Computed values

1. HgAlGaSe2 in C2/m: HSE (remark: doubtful: it includes the strain energy of another functional's geometry) energy of mixing from HgGa2Se2 and HgAl2Se2 in the C2/m structure -13.42 meV/atom